First-principles data

At the r2SCAN level, rs-ZnO with 25 cation% Li and 25 cation% In (stress-free, one quasi-random Zn24Li12In12O48 cell) (remark: not checked against measurements) shows an a of 4.348 Å.
At the rev-vdW-DF2 level, the band of the Mo-O stretch of O bonded to Mo and Ti (mixed with the symmetric Mo-O stretch of O bonded to Mo and two Ti; one mode per cell) at the reacting site after the step MoO2Cl2 → MoO2Cl* + Cl* on bare rutile TiO2(110) (1.1 nm² cell) (remark: not checked against measurements; the product may have lower forms) shows an IIR per cell (E ⊥ surface) of 56 km/mol.
According to harmonic transition-state theory on rev-vdW-DF2, the reaction Rh(cod)(Cp)* + O* → Rh(cod)* + cyclo[CH(O)CHCHCHCH]* on Rh(211) (cod: 1,5-cyclooctadiene) (remark: this method missed its lab check on barriers; only an estimate, as no saddle converged) has a lg(k_rev/s⁻¹) at 300 °C, site-normalised, unit coverages of -4.1.
According to r²SCAN on HSE06 geometries, the complex formed by hafnium substituting for aluminum and a nitrogen vacancy in 2H-AlN (charge 0, spin 1, about Cs symmetry, nucleus: Al with 4 N at 1.87 to 1.90 Å, 5.31 Å from the atom with the most spin, mean of 2 alike) (remark: the isotropic part lacks core polarization) has an a_iso(²⁷Al) of 11.8 MHz and a ²⁷Al dipolar hyperfine coupling b (A∥ = a_iso + 2b) of 0.95 MHz.
According to r²SCAN+rVV10 on rev-vdW-DF2 geometries, an ordered monolayer of the amine C18H39N (R-NH2 → RNH2*, R = octadecyl) on bare rutile SnO2(110) (3.11 molecules per nm², 2 per cell) (remark: this kind of calculation missed its lab check; sensitive to the slab's thickness; such changes were mostly too negative) has a vacuum level shift ΔE_vac on coating, excluding band bending of -2.48 eV.
According to RPBE, an O adatom on Cu(110) (remark: not checked against measurements) has an adatom adsorption energy, E_ads = E(slab+atom) − E(slab) − E(atom) of -4.258 eV.
At the RPBE level, Ru at the Rh(111)/3C-SiC(111) coincidence interface with Si-terminated SiC (one solute atom per 0.75 nm², matched at 4:3 surface cells, rotated by 30°, SiC strained by 0.7% and 0.7%) (remark: not checked against measurements; an idealized interface, with no sites tried inside the SiC) shows a segregation energy at the most stable site, relative to a substitutional site in bulk Rh (negative = favorable segregation) of 0.00 eV.
According to r²SCAN+rVV10//rev-vdW-DF2, WOCl3 adsorbed on Si-terminated tetragonal WSi2(112) precovered with 14.5 Si per nm² (1.24 nm² cell) (remark: the same calculation in rev-vdW-DF2 missed its lab check on clean surfaces; the surface itself rearranges; the layer rearranges into a lower form than its reference; an adsorbed state may be short-lived; the search may have missed a lower arrangement of the layer) has an adsorption energy penalty vs. the clean surface (positive = weaker binding) of 0.47 eV.
At the CCSD(T)//ωB97X-D3(BJ) level, the gas-phase ion-pair formation e⁻ + CoH(chd) → Co(chd)⁺ + H⁻ + e⁻ (chd: 1,3-cyclohexadiene) (remark: not checked against measurements; spin-contaminated) shows a thermochemical reaction threshold ΔE(0 K) of 8.21 eV.
At the r2SCAN level, an O atom (bonded to 1 In, 2 Ga and 1 Zn; to 2 Ga and 1 Zn without the defect; 2.78 Å from the defect) at an O vacancy holding one H (charge +1; as H on metal; the missing O was bonded to 1 In and 2 Ga; nearest metals Ga at 1.9 Å, In at 2.1 Å, Ga at 2.4 Å, Zn at 2.8 Å and In at 3.6 Å) in a-InGaZnO (In:Ga:Zn = 1:2:1) (remark: such values missed their lab check; a learned potential made the glass) shows a C_Q(¹⁷O) of 2.17 MHz and an EFG asymmetry parameter η of 0.82.
According to DD-r²SCAN, the complex formed by beryllium substituting for gallium and germanium substituting for gallium in β-Ga2O3 (space group C2/m, No. 12) (in its lowest form at each charge) (remark: not checked against measurements) has a relaxation volume for q = +1, EF at the VBM of -7.3 Å^3 and a V_rel (q = +1, EF = CBM) of -0.1 Å^3.
At the r2SCAN level, a Zn atom (bonded to 4 O; 3.60 Å from the defect) at an O vacancy holding one H (charge +1; as H on metal; the missing O was bonded to 1 Ga and 2 Zn; nearest metals Ga at 1.8 Å, Zn at 1.9 Å, Zn at 2.4 Å, Zn at 3.3 Å and Zn at 3.6 Å) in amorphous Ga-Zn oxide (Ga:Zn = 1:5) (remark: such values missed their lab check; a learned potential made the glass) shows a nuclear quadrupole coupling constant C_Q of ⁶⁷Zn of 16.7 MHz and an EFG asymmetry parameter η of 0.19.